First-principles data

[r2SCAN meta-GGA] orthorhombic uranium scandium sulfide UScS3 (Cmcm, orthorhombic), Cd atom occupying a Sc lattice site, 1 out of 6: density of states within about 0.4 eV of the Fermi level = 0.544 states/eV per atom, spin polarisation near the Fermi level = 91.97 %, net spin moment of the cell = 16.85 μB, largest spin moment on one atom = 2.458 μB
[PBEsol+DMFT] monoclinic magnesium nickel oxide MgNi2O4 (C2/m, monoclinic): largest lasting moment of a d shell in the paramagnet = 1.264 μB, largest instantaneous moment of a d shell = 1.541 μB
[DFT-LDA] delafossite PdCoO2, Re atom occupying a Co lattice site, 1 out of 7: density of states within about 0.4 eV of the Fermi level = 0.520 states/eV per atom, spin polarisation near the Fermi level = 3.12 %, net spin moment of the cell = 1.756 μB, largest spin moment on one atom = 1.219 μB
[DFT (PBEsol)] monoclinic ordered SnS1.5Se0.25Te0.25 (Cm, monoclinic), Ga atom occupying a Sn lattice site (next to 5 S and 1 Te), 1 out of 8: substitution energy = 0.38 eV
[HSE06 hybrid DFT] rhombohedral Nb-W compound Nb3W(0001) slab (R-3m, rhombohedral), 3.7-Å-thick slab (remark: doubtful: it includes the strain energy of another functional's geometry): surface energy = 2.84 J/m2
[r2SCAN meta-GGA] tetragonal PbSn4SeTe4(100) slab (I4/mmm, tetragonal), 4.4-Å-thick slab: surface energy = 0.18 J/m2
[r2SCAN meta-GGA] tetragonal magnesium molybdenum silicide MgMo2Si2 (P4/mbm, tetragonal), Ta atom occupying a Mo lattice site, 1 out of 12: density of states within about 0.4 eV of the Fermi level = 0.206 states/eV per atom
[PBEsol+SOC] Ca-Pt-Ga compound CaPtGa2, thin (010)-oriented layer, about 10 Å thick, with barium in place of the outermost calcium: calculated band gap = 0.00 eV